DFT results

- AgCa2Sn4Zn3 (C222, No. 21), Ga atom occupying a Sn lattice site (Ga_{Sn}) (site 2 of 3), site fraction 1/12: LDA substitution energy -0.29 eV
- Al4Ir3Rh (I4/mmm, No. 139), Ge atom occupying an Al lattice site (Ge_{Al}), site fraction 1/16: MACE-MPA-0 (machine-learned potential) substitution energy 1.94 eV
- As4Ba3Mg2 (C2/m, No. 12), Rb atom occupying a Ba lattice site (Rb_{Ba}) (6-fold site), site fraction 1/12: HSE06 (remark: doubtful: it includes the strain energy of another functional's geometry) substitution energy 2.15 eV
- TiCu4 (I4/m), Mg substituting for Ti, 1 in 6: r2SCAN substitution energy 0.04 eV
- ilmenite-type ZnTiO3 (R-3), Na substituting for Ti, 1 in 8: r2SCAN substitution energy 10.80 eV
- Cu3Ge (P6_3/mmc, No. 194), Ni atom occupying a Cu lattice site (Ni_{Cu}), site fraction 1/18: r2SCAN substitution energy -0.28 eV
- HRbS (R3m, No. 160), Ra atom occupying a Rb lattice site (Ra_{Rb}), site fraction 1/12: PBEsol (remark: doubtful) substitution energy 0.33 eV
- Al4In2N3P3 (P1, No. 1), Sn atom occupying an In lattice site (Sn_{In}) (site 1 of 2), site fraction 1/4: r2SCAN substitution energy 0.77 eV
- Co2FeMnNi4 (P4/mmm, No. 123), Al atom occupying a Co lattice site (Al_{Co}) (next to 4 Mn and 8 Ni), site fraction 1/8: r2SCAN substitution energy -1.30 eV
- CdHgMgTe3 (Cm, No. 8), Cu atom occupying a Hg lattice site (Cu_{Hg}), site fraction 1/6: LDA (remark: doubtful: it includes the strain energy of another functional's geometry) substitution energy 0.73 eV
- Y3ScO6 (R-3), P substituting for O (site 2 of 2), 1 in 24: MACE-MPA-0 (machine-learned potential) substitution energy 6.76 eV
- Al2GaO6Sc (R3, No. 146), Ge atom occupying an Al lattice site (Ge_{Al}) (site 2 of 2), site fraction 1/8: PBEsol substitution energy 5.45 eV
- HfPd2Te6 (P-3m1), Pt substituting for Pd, 1 in 8: r2SCAN+D3(BJ)-ATM substitution energy -0.36 eV
- La2Ir4RhGe3 (C222), Fe substituting for Ir (site 1 of 3), 1 in 12: PBEsol (remark: doubtful: it relaxed to a cell whose proportions differ from the given one's by over 8%) substitution energy 1.01 eV
- Nb5Cu4Si4 (I4/m), Pd substituting for Cu, 1 in 12: PET-OMat-S (machine-learned potential) substitution energy -0.56 eV
- AgGaTe2 (P-4m2, No. 115), Mg atom occupying an Ag lattice site (Mg_{Ag}), site fraction 1/8: LDA (remark: doubtful: it includes the strain energy of another functional's geometry) substitution energy -1.06 eV
- GaHf2Mn3 (R-3m, No. 166), Zr atom occupying a Hf lattice site (Zr_{Hf}), site fraction 1/8: PET-MAD-S 1.6 (machine-learned potential) substitution energy 0.10 eV
- Sr3InO (Pm-3m), Ga substituting for In, 1 in 8: PBEsol substitution energy 0.39 eV
- HfO4Zn2 (Pbam, No. 55), Nb atom occupying a Hf lattice site (Nb_{Hf}), site fraction 1/4: MACE-MPA-0 (machine-learned potential) substitution energy 2.91 eV
- BGa3P4 (P-4m2, No. 115), Hg atom occupying a Ga lattice site (Hg_{Ga}) (site 2 of 2), site fraction 1/12: PBEsol+D3(BJ) (remark: doubtful: it includes the strain energy of another functional's geometry) substitution energy 1.55 eV
- stannite Cu2Se4SnZn, W atom occupying a Sn lattice site (W_{Sn}), site fraction 1/4: PBEsol (remark: doubtful) substitution energy 2.14 eV
- PtAg3 (I4/mmm), Au substituting for Ag (site 1 of 2), 1 in 24: r2SCAN substitution energy -0.11 eV
- Ca2Ni3Si4Zn (C222, No. 21), Fe atom occupying a Ni lattice site (Fe_{Ni}) (4-fold site), site fraction 1/9: r2SCAN substitution energy 0.72 eV
- Ga3Al3PAs5 (Pmm2), Hg substituting for Ga (next to 3 As and 1 P), 1 in 6: PBEsol (remark: doubtful) substitution energy 1.53 eV